We ran DFT (LDA) on GaIn6Sr2 [P-3m1, trigonal] (remark: doubtful) and found that its average DOS within approximately ±0.2 eV of the Fermi level is 0.380 states/eV per atom.